Simulation summary

When gaseous RuS3 (name: ruthenium trisulfide) is calculated with ωB97X-D3(BJ), the ruthenium–sulfur distance (centre to ligand) is 2.024 angstrom and the ∠S–Ru–S is 120 °. We ran ωB97X-D3(BJ) on gaseous RuS2 (name: ruthenium disulfide) (remark: a ground state's spin is unsure) and found that its ruthenium–sulfur distance (centre to ligand) is 2.022 angstrom and its ∠S–Ru–S is 117 °.